Simulation summary

| crystal | case | method | remark | orders of magnitude by which uptake on Ru(0001) is faster than on La2O3 at 150 °C | orders of magnitude by which uptake on Ru(0001) is faster than on La2O3 at 250 °C | orders of magnitude by which uptake on Ru(0001) is faster than on La2O3 at 350 °C |
|---|---|---|---|---|---|---|
| bare Ru(0001) versus hydroxylated hexagonal La2O3(0001), with 10.0 OH per nm² | initial uptake of bis(ethylcyclopentadienyl)ruthenium with no inhibitor, precursor partial pressure 10 Pa | transition-state theory on rev-vdW-DF2//r2SCAN+rVV10 (no better than guessing on published processes) | this method missed its lab check on sticking probabilities; first steps on ideal surfaces, not a film's selectivity; the slab has a lower form; this approach missed its lab check on selectivity; uptake on Ru(0001) may be too high | 22.5 | 19.3 | 17.0 |